First-principles data

Task: estimate the r2SCAN meta-GGA result for Ag6 Sc2 Zr1 (#12).
Answer: mean Bader basin volume V_Bader of Sc 11.6 Å3, mean Bader basin volume V_Bader of Zr 15.4 Å3 and mean Bader basin volume V_Bader of Ag 21.9 Å3

Task: estimate the r2SCAN+rVV10 result for Ba6AuBi2I3 (C2/m).
Answer: mean Bader basin volume V_Bader of Ba 31.6 Å3, mean Bader basin volume V_Bader of Au 51.3 Å3, mean Bader basin volume V_Bader of Bi 61.1 Å3 and mean Bader basin volume V_Bader of I 56.6 Å3

Q: What does r2SCAN meta-GGA give for Ag1 La5 Mg4 (#123)?
A: The mean Bader basin volume V_Bader of La is 31.3 Å3, the mean Bader basin volume V_Bader of Mg is 29.3 Å3 and the mean Bader basin volume V_Bader of Ag is 33.1 Å3.

Task: estimate the r2SCAN meta-GGA result for TlAuNpS3 (Cmcm).
Answer: mean Bader basin volume V_Bader of Tl 29.4 Å3, mean Bader basin volume V_Bader of Au 23.7 Å3, mean Bader basin volume V_Bader of Np 19.1 Å3 and mean Bader basin volume V_Bader of S 27.0 Å3

Task: estimate the r2SCAN meta-GGA result for Co1 Fe7 (#47).
Answer: mean Bader basin volume V_Bader of Fe 11.5 Å3 and mean Bader basin volume V_Bader of Co 12.0 Å3

Task: estimate the r2SCAN+rVV10 result for TlPrTe2 (R-3m).
Answer: mean Bader basin volume V_Bader of Tl 32.3 Å3, mean Bader basin volume V_Bader of Pr 22.4 Å3 and mean Bader basin volume V_Bader of Te 45.4 Å3

Task: estimate the r2SCAN meta-GGA result for SrCuZnGa (R3m).
Answer: mean Bader basin volume V_Bader of Sr 21.9 Å3, mean Bader basin volume V_Bader of Cu 20.1 Å3, mean Bader basin volume V_Bader of Zn 20.0 Å3 and mean Bader basin volume V_Bader of Ga 25.4 Å3

Task: estimate the r2SCAN meta-GGA result for Al1 Co1 Ga4 (#140).
Answer: mean Bader basin volume V_Bader of Co 16.8 Å3, mean Bader basin volume V_Bader of Ga 16.9 Å3 and mean Bader basin volume V_Bader of Al 7.8 Å3

Q: What does r2SCAN meta-GGA give for Ag6 In1 Zn1 (#148)?
A: The mean Bader basin volume V_Bader of Ag is 18.6 Å3, the mean Bader basin volume V_Bader of Zn is 14.9 Å3 and the mean Bader basin volume V_Bader of In is 18.3 Å3.

Task: estimate the r2SCAN+rVV10 result for Sb3 Sr1 Zn3 (#148).
Answer: mean Bader basin volume V_Bader of Sr 20.7 Å3, mean Bader basin volume V_Bader of Zn 17.4 Å3 and mean Bader basin volume V_Bader of Sb 39.7 Å3

Task: estimate the r2SCAN+U result for Ge2 Mg1 Mn1 O6 (#14).
Answer: mean Bader basin volume V_Bader of Mg 4.9 Å3, mean Bader basin volume V_Bader of Mn 9.7 Å3, mean Bader basin volume V_Bader of Ge 7.9 Å3 and mean Bader basin volume V_Bader of O 14.7 Å3

Q: What does r2SCAN+U give for Ca2MnVO7 (Cm)?
A: The mean Bader basin volume V_Bader of Ca is 12.5 Å3, the mean Bader basin volume V_Bader of Mn is 7.6 Å3, the mean Bader basin volume V_Bader of V is 7.5 Å3 and the mean Bader basin volume V_Bader of O is 17.1 Å3.

Q: What does r2SCAN meta-GGA give for Al2 Bi1 Sr6 (#71)?
A: The mean Bader basin volume V_Bader of Sr is 28.3 Å3, the mean Bader basin volume V_Bader of Al is 51.9 Å3 and the mean Bader basin volume V_Bader of Bi is 72.6 Å3.

Task: estimate the r2SCAN meta-GGA result for Ce1 N4 Y3 (#65).
Answer: mean Bader basin volume V_Bader of Ce 17.2 Å3, mean Bader basin volume V_Bader of Y 13.3 Å3 and mean Bader basin volume V_Bader of N 15.9 Å3

Q: What does r2SCAN meta-GGA give for La8Ir3Pt2 (P-1)?
A: The mean Bader basin volume V_Bader of La is 27.3 Å3, the mean Bader basin volume V_Bader of Ir is 34.4 Å3 and the mean Bader basin volume V_Bader of Pt is 38.7 Å3.

Q: What does r2SCAN meta-GGA give for B6 Ni12 Tb1 (#166)?
A: The mean Bader basin volume V_Bader of Tb is 16.1 Å3, the mean Bader basin volume V_Bader of Ni is 10.4 Å3 and the mean Bader basin volume V_Bader of B is 7.8 Å3.